Calculated properties

compound, symmetry, theory, result
LiNdSn2O6, Pmc21, r²SCAN, density 6.53 g/cm³; energy above competing phases 48 meV/atom
AlIn3Sr3, #44, r2SCAN+rVV10, density 4.68 g/cm³; energy above competing phases 37 meV/atom; cohesive energy 2.99 eV/atom; states at Fermi level 0.47 per eV per atom
SrGa2O4, P21, r²SCAN, density 4.78 g/cm³; energy above competing phases 7 meV/atom; cohesive energy 5.14 eV/atom
HfBi, Cmcm, r²SCAN, density 13.06 g/cm³; energy above competing phases -10 meV/atom; cohesive energy 4.57 eV/atom; states at Fermi level 0.49 per eV per atom